Calculated properties

hydroxylated m-HfO2(-111) termination (per nm²: 2.3 terminal OH, 2.3 μ-OH, 2.3 H2O), surface O atom (bonded to H and 3 Hf; donating an H bond to O; 1.5 Å below the adsorbate-free surface's top heavy atom) beside reacted HCOOH (split into CHO2 (on Hf) and H (on O)), coverage 0.76 per nm² by r²SCAN+rVV10 (remark: other products may be lower) -> bond length d(O-H) 1.00 angstrom, minimum O–Hf bond length 2.24 angstrom, largest bond length d(O–Hf) 2.33 angstrom, H-to-acceptor separation in the H bond donated to oxygen 1.64 angstrom